First-principles data

compound, system, theory, remark, result
the reaction SiH2Cl2* → SiHCl2* + H* on Si-terminated MnP-type RhSi(011) (axes b < a < c) precovered with 4.4 CH2CHCH2 per nm², 1.58 nm² cell, RPBE//rev-vdW-DF2, "not checked against measurements; the layer rearranges into a higher form than its reference, and a lower one may exist", "surface reaction energy ΔE, each adsorbate in its own cell 0.74 eV"
NH3(a) + I(a) → NH2(a) + HI(a) on Ni2Al3(10-11) (Al-terminated), -, r2SCAN+rVV10//rev-vdW-DF2, not checked against measurements, "surface reaction energy ΔE, each adsorbate in its own cell 1.45 eV"
GeSe2 in the amorphous state, "reaction Ge-Se + H2O → Ge-OH + H-Se of one molecule with one Ge-Se bond, at one 2.34 Å bond picked for a low transition state, with the attacked Ge bonded to 4 Se, and the leaving Se to 2 Ge at an angle of 103° to the bond", rev-vdW-DF2 on r2SCAN+rVV10 geometries, the same calculation in r2SCAN+rVV10 missed its lab check on reaction energies; a learned potential made the glass, reaction energy relative to the gas-phase molecule and the pristine glass (negative = exothermic) 0.24 eV
the reaction Al(CH3CH(CH2)CH3)3F* → Al(CH3CH(CH2)CH3)3* + F* on Al-terminated RuAl(100), -, RPBE//rev-vdW-DF2, this method puts whole depositions too far uphill, "surface reaction energy ΔE, each adsorbate in its own cell 0.53 eV"
"a-Si:H (10% H, H12Si108 cell)", "reaction Si-Si + H2S → Si-SH + H-Si of one molecule with one Si-Si bond, at one 2.36 Å bond picked as typical, with the attacked Si bonded to 4 Si, and the leaving Si to 4 Si at angles of 88°, 102° and 111° to the bond", rev-vdW-DF2 on r2SCAN+rVV10 geometries, the same calculation in r2SCAN+rVV10 missed its lab check on reaction energies; a learned potential made the glass; other bonds change too; some cells of the glass have a lower form, reaction energy relative to the gas-phase molecule and the pristine glass (negative = exothermic) 1.50 eV
Y2O3 in the amorphous state, "reaction Y-O + HCl → Y-Cl + H-O of one molecule with one Y-O bond, at one 2.22 Å bond picked as typical, with the attacked Y bonded to 6 O, and the leaving O to 4 Y at angles of 104°, 106° and 135° to the bond", PBE0-D3(BJ) on r2SCAN+rVV10 geometries, the same calculation in r2SCAN+rVV10 missed its lab check on reaction energies; a learned potential made the glass; other bonds change too; the search is unsure in glasses with a metal; the molecule falls apart with no barrier; the attacked bond doesn't fully break; counted from a lower form of the glass, reaction energy relative to the gas-phase molecule and the pristine glass (negative = exothermic) -0.73 eV
reaction Ru(PhEt)* → Ru(cyclo[C(CH2CH2)CHCHCHCHCH])* + H* on Ru(10-15) precovered with 13.3 O per nm², "1.35 nm² cell, PhEt: ethylbenzene", rev-vdW-DF2, "this method puts whole depositions too far uphill; the layer rearranges into a higher form than its reference, and a lower one may exist; the search may have missed a lower arrangement of the layer", "surface reaction energy ΔE, each adsorbate in its own cell 1.33 eV"
the reaction CH3OH* → CH2OH* + H* on Mo(110) precovered with 2.3 acac per nm², "1.75 nm² cell, acac: acetylacetonate", optB88-vdW//rev-vdW-DF2, not checked against measurements; the layer has a lower arrangement that the search missed, "surface reaction energy ΔE, each adsorbate in its own cell 0.19 eV"
"hydroxylated hexagonal La2O3(0001), with 10.0 OH per nm²", "reaction OH* + NH3 → NH2* + H2O (surface group's replacement), 1.20 nm² cell", rev-vdW-DF2//r2SCAN+rVV10, not checked against measurements; the product isn't quite the equation's, reaction energy from separated reactants to separated products 1.54 eV; reaction energy excluding product desorption (separated reactants to adsorbed products) 0.77 eV; desorption energy of the gaseous product 0.77 eV
pristine (110) facet of rutile-phase SnO2, "etch step CCl4(g) → CCl3 (near the surface, with no covalent bond to it) + Cl (on 1 Sn), where the CCl3 is held as a cation (CCl4 breaking its C-Cl bond), 1.29 nm² cell", r2SCAN+rVV10, not checked against measurements; sensitive to the slab's thickness; the product is barely a minimum, product energy minus the sum of the isolated reactant energies -0.58 eV
reaction HfHCp(NH)Cl* → HfHCp(NH)* + Cl* on Hf/N-terminated HfN(100), -, optB88-vdW//rev-vdW-DF2, this method puts whole depositions too far uphill, "surface reaction energy ΔE, each adsorbate in its own cell -0.01 eV"
dissociation of adsorbed HCOOH into COOH* and H* on Rh(111) bearing 1.3 hexafluoroacetylacetonate per nm², "1.57 nm² cell, hfac: hexafluoroacetylacetonate", optB88-vdW//rev-vdW-DF2, not checked against measurements, "surface reaction energy ΔE, each adsorbate in its own cell -0.52 eV"